With HSE06, we obtain for MoNi2 in P6/mmm a density of states within about 0.2 eV of the Fermi level of 0.571 states/eV per atom and a mean Fermi velocity of 6.135 10⁵ m/s. With HSE06, we obtain for SrCuSn2 in Cmcm a density of states within about 0.2 eV of the Fermi level of 0.264 states/eV per atom. With mBEEF, we obtain for the (111) surface of CrIr3 in Pm-3m (8.7 Å film) a density of states within about 0.2 eV of the Fermi level of 1.054 states/eV per atom, a spin polarisation near the Fermi level of 1.78 % and a largest spin moment on one atom of 2.830 μB. Calculations on SrSn2Ge2 in P-3m1 with PBEsol yield a density of states within about 0.2 eV of the Fermi level of 0.273 states/eV per atom. With HISS, we obtain for the Fe2PtPdNi2 (110) surface in #123 (3.7 Å thick film) a density of states within about 0.2 eV of the Fermi level of 0.312 states/eV per atom and a largest spin moment on one atom of 3.410 μB. Calculations on the Ni2AgIn2 (10-10) surface in #164 (11.2 Å thick film) with HSE06 yield a density of states within about 0.2 eV of the Fermi level of 0.385 states/eV per atom. With r2SCAN+SOC, we obtain for the AuGa (11-20) surface in #194 (7.7 Å thick film) a density of states within about 0.2 eV of the Fermi level of 0.334 states/eV per atom. With HISS, we obtain for the YZnNiGe2 (100) surface in #119 (4.0 Å thick film) (remark: doubtful) a density of states within about 0.2 eV of the Fermi level of 0.169 states/eV per atom. With PBEsol, we obtain for the Ti3Ir2NiIn2Al (010) surface in #38 (19.0 Å thick film) a density of states within about 0.2 eV of the Fermi level of 0.683 states/eV per atom. Calculations on the CaMn2Sb2 (11-20) surface in #164 (4.2 Å thick film) with PBEsol (remark: not the ground state) yield a density of states within about 0.2 eV of the Fermi level of 0.770 states/eV per atom, a spin polarisation near the Fermi level of -23.07 % and a largest spin moment on one atom of 3.444 μB. Calculations on the ScAuIn (11-20) surface in #194 (9.5 Å thick film) with PBEsol yield a density of states within about 0.2 eV of the Fermi level of 0.722 states/eV per atom. With rVV10, we obtain for a sheet of Ta2Mo3S10 in #8 (2 ML) a density of states within about 0.2 eV of the Fermi level of 0.367 states/eV per atom.